N vacancy near the Si3N4/Al0.25Ga0.75N interface, polar faces of Al0.25Ga0.75N, N-face (000-1) Al0.25Ga0.75N/a-Si3N4 interface 2, site 2.3 Å into the Si3N4, bonded to 3 Si by HSE06 hybrid DFT (remark: one site in one model; the glass itself may hold the carrier; includes a wider rearrangement of the stack; the defect moves or rebonds away from this site; not converged with the cell's size; this method missed its lab check) -> thermodynamic charge-state transition energy (+3/-1) from the valence band top of Al0.25Ga0.75N 3.04 eV, E_C − E_t (+3/-1, Al0.25Ga0.75N) 0.69 eV, ε(+3/-1) − E_VBM, a-Si3N4 2.45 eV, E_CBM(a-Si3N4) − ε(+3/-1) 1.99 eV
N dangling bond bonded to three Ga in the Al2O3/Al0.25Ga0.75N(0001) interfacial region, N-face Al0.25Ga0.75N(000-1)/Al2O3, interface no. 2, 1.2 Å on the Al0.25Ga0.75N side by TASK (remark: one site in one model; the same calculation in HSE06 failed its lab check on Si and SiC) -> thermodynamic charge-state transition energy (0/-1) from the valence band top of Al0.25Ga0.75N 0.96 eV